| compound | symmetry | system | functional | remark | result |
|---|---|---|---|---|---|
| niobium carbide | Fm$\bar{3}$m, cubic | Cd diffusion via vacancies, substitutional on the C site, paired with V_C | DFT (r2SCAN) | - | Bader charge of Cd (in the lowest state) -0.43 e; magnetic moment of Cd (in the lowest state) 0 μB; relaxation volume (in the lowest state) 15.6 Å³; shortest Cd-Nb distance (in the lowest state) 2.53 Å; shortest Cd-C distance (in the lowest state) 3.16 Å |
| NbN | P-6m2 | Cd on N's site | DFT (r2SCAN) | a structure wasn't relaxed in its final electronic state | Bader charge of Cd -0.55 e; magnetic moment of Cd 0.26 μB; relaxation volume 18.6 Å³; shortest Cd-Nb distance 2.43 Å; shortest Cd-N distance 2.93 Å |